Q: What does r2SCAN+rVV10 give for the (010) surface of NaPtGa2 (space group Cmcm)?
A: The E_surf is 0.63 J/m^2.

Task: estimate the DFT-PBEsol result for UCr4C4 (space group I4/m).
Answer: formation enthalpy -0.23 eV atom⁻¹